Calculated properties

Within PBEsol on HSE06 geometries, the model's only Hf atom bonded to eight O in the amorphous HfO2 in a stack of amorphous InGaZnO4 with an amorphous HfO2 overlayer (remark: atoms' shifts narrowly missed their lab check; one small model of the interface; the frozen core made Hf's shifts 21% too large in test molecules) is found to have an initial-state Hf 4f core-level shift relative to the mean line inside amorphous HfO2 of 0.04 eV.
The model's only Hf atom bonded to four O and two Mo in the monoclinic HfO2(010) in a stack of monoclinic HfO2(010) between Mo(110) electrodes was studied in PBEsol on r²SCAN geometries (remark: atoms' shifts narrowly missed their lab check; one small model of the interface; the shift's zero is unsure by a few tenths of an eV; the frozen core made Hf's shifts 21% too large in test molecules), where its initial-state Hf 4f binding-energy shift (relative to the mean line 3 to 5.5 Å from the metal in the monoclinic HfO2(010)) equals -0.42 eV.